First-principles data

In7P3As3Sb (Imm2) (+2.25% shear deformation between [100] and [001]) was studied in evGW@r2SCAN, where its theoretical electronic band gap equals 0.60 eV.